InAl4As5 in #4 was studied in r2SCAN+rVV10, where its volume per atom equals 24 A^3/atom.
Within r2SCAN, Cd2B9N9 in #174 is found to have a volume per atom of 11 A^3/atom.
Be4Si3P2Se3 in #115 was studied in r2SCAN, where its volume per atom equals 18 A^3/atom.
Within r2SCAN, Ti3WC4 in #139 is found to have a volume per atom of 10 A^3/atom.